DFT results

DFT (r2SCAN) predicts that tetragonal WSc (P4/nmm) (remark: the magnetic order is undecided) has a net magnetization of 0.42 Bohr magnetons per atom. r2SCAN+rVV10 gives monoclinic Pd5Te3 (P2) a volume of 20.4 Å³ per atom. DFT (r2SCAN) gives hexagonal TiYN2 (P6_3/mmc) a largest atomic magnetic moment of 0.34 μ_B, a saturation magnetization of 0.00 T, an absolute value of the spin polarization at EF of 0.00 % and a ferromagnetic stabilization energy relative to the lowest competing magnetic order of -4 meV per magnetic atom. DFT (r2SCAN) gives cubic Al7Co8V (Pm-3m) a ρ of 6.41 g/cc, an energy relative to the most stable decomposition products of 10 meV atom⁻¹, a crystal binding energy relative to isolated atoms of 4.73 eV atom⁻¹ and a N(EF) of 0.32 per eV per atom. DFT (r2SCAN) gives cubic Fe2Mn (Fd-3m) a largest atomic magnetic moment of 4.11 μ_B, a saturation magnetization of 1.42 T, an absolute value of the spin polarization at EF of 62 % and a ferromagnetic stabilization energy relative to the lowest competing magnetic order of -59 meV per magnetic atom. r2SCAN+rVV10 gives the (1 0 0) face of monoclinic VSCl (C2/m) a γ_surf of 0.14 J m⁻². DFT (r2SCAN) predicts that monoclinic In9Ti10Ge10 (P2_1) has a net magnetization of 0.00 Bohr magnetons per atom. DFT (r2SCAN) predicts that monoclinic Ta5Ge (Pm) has an E_f of -0.16 eV atom⁻¹. DFT (r2SCAN) gives triclinic MnZn3PrN4 (P1) (remark: 4f moments left out) a largest atomic magnetic moment of 3.57 μ_B, a saturation magnetization of 0.00 T and a ferromagnetic stabilization energy relative to the lowest competing magnetic order of -95.6 meV per magnetic atom. DFT (r2SCAN) predicts that orthorhombic Ir2SrO5 (Pbcm) (remark: the magnetic order is undecided) has a net magnetization of 0.15 Bohr magnetons per atom. QSGW with the vertex predicts that hexagonal RbAgNO3F (P-6m2) has a quasiparticle band gap from QSGW including vertex corrections of 5.62 eV and a vertex-corrected QSGW direct band gap of 6.31 eV. r2SCANh predicts that tetragonal Mg3Sb2 (trimagnesium diantimonide) (P4_2/nmc) has a theoretical E_gap of 1.90 eV. In the lab, Mg3Sb2 (P-3m1) shows a band gap of 0.82 eV (0 K).